At the r²SCAN+SOC level, Ga2ZnZr (P4/mmm) shows a density of states within about 0.2 eV of the Fermi level of 0.236 states/eV per atom and a mean Fermi velocity of 9.125 10⁵ m/s.
At the HSE12s+SOC level, L10 PtV ((001) plane strained biaxially by +1%) shows a density of states within about 0.2 eV of the Fermi level of 0.449 states/eV per atom, a mean Fermi velocity of 6.532 10⁵ m/s, an energy relative to the unstrained cell of 4.425 meV/atom and a mean in-plane stress, positive in tension of 5.191 GPa.
According to rMS-RPBEl, HfO6WZr (P312) has a density of states within about 0.2 eV of the Fermi level of 0.824 states/eV per atom.
According to r²SCAN+SOC, 1T-platinum ditelluride has a density of states within about 0.2 eV of the Fermi level of 0.437 states/eV per atom.